[HSE06] Mn₂HF₃ (space group P2/m): HSE06 Raman shift of the most intense line = 1267 cm^-1, HSE06 Raman efficiency of the most intense line above 50 cm⁻¹ = 29.2 10⁻⁹ per cm and steradian, HSE06-calculated total Raman efficiency S_tot for shifts above 50 cm⁻¹ without LO lines = 79.2 10⁻⁹ per cm and steradian, strongest-peak-to-total Raman area ratio A_peak/A_total (HSE06) = 37 %, ω_max(Γ) in HSE06 without LO-TO splitting = 1267 cm^-1
[HSE06] Li₂NiSnO₄ (space group P2/m): HSE06 Raman shift of the most intense line = 611 cm^-1, HSE06 Raman efficiency of the most intense line above 50 cm⁻¹ = 163.9 10⁻⁹ per cm and steradian, HSE06-calculated total Raman efficiency S_tot for shifts above 50 cm⁻¹ without LO lines = 204.6 10⁻⁹ per cm and steradian, strongest-peak-to-total Raman area ratio A_peak/A_total (HSE06) = 80 %, ω_max(Γ) in HSE06 without LO-TO splitting = 611 cm^-1
[HSE06] Zn₂SiF₆ (space group Pa3̄) (remark: with a line 90% as strong at 158 cm⁻¹): HSE06 Raman shift of the most intense line = 72 cm^-1